Calculated properties

Crystal & Symmetry & Theory & Heat of formation [eV/atom] \\
\hline
Rb2AsSnH & P21/m & LDA & -0.45 \\
cubic perovskite BaNpO3 & - & PBEsol & -2.92 \\
TiPd5Si & P4/mmm & HSE06 & -0.83 \\
LaAgO3 & Ama2 & SevenNet-l3i5 (machine-learned potential) & -1.79 \\